Simulation summary

According to HSE06, Mg3CdZn2Te6 [Cm] has a crystal density of 4.630 g/cm³, a mean NN distance of 2.722 Å, a length of lattice vector a of 16.70 Å, a lattice constant b of 4.488 Å, a c of 10.74 Å and a cell angle beta (conventional cell) of 105.5 deg.